DFT results

| crystal | symmetry | functional | bulk modulus [GPa] |
|---|---|---|---|
| Ir4NiPd3Si4 | I-42m, tetragonal | PBEsol | 222 |